First-principles data

one Cu ad-atom on Cu(100), θ_N = 1/4 was studied in r2SCAN+rVV10 (remark: the added element's arrangement is assumed), where its d_min(adatom–Cu) at the lowest-energy adsorption site equals 2.38 angstrom, its Δz from the clean surface's topmost atom, at the most stable binding site equals 1.18 angstrom, its Bader charge at the most stable site equals 0.08 e and its unsigned Hirshfeld spin moment of the adatom in its ground-state adsorption site equals 0.00 μ_B.